Computed values

| Crystal | Symmetry | System | Functional | Calculated band gap [eV] |
|---|---|---|---|---|
| Zn<sub>2</sub>SnO<sub>4</sub> | Pbam, orthorhombic | - | HSE06@PBE | 3.01 |
| TiAlN<sub>2</sub> | P3m1, trigonal | (11-20)-oriented surface, 7.9 Å thin film | DFT-r2SCAN | 0.00 |
| KNa3H4 | Pm-3m | - | PBE0@PBE | 4.67 |
| ZrSi<sub>3</sub>O<sub>8</sub> | P2/m, monoclinic | - | DFT-PBE | 1.27 |